Simulation summary

| crystal | space group | case | method | theoretical band gap [eV] |
|---|---|---|---|---|
| Ca5As3H | P63/mcm | -2% biaxial strain in the (0001) plane | B3LYP | 1.60 |
| W4Se3Te5 | #6 | - | rev-vdW-DF2 | 0.00 |
| cryolite-type Na3YF6 | - | - | HSE06 | 8.92 |
| Ga3Al3P4As2 | #25 | - | PBE | 1.36 |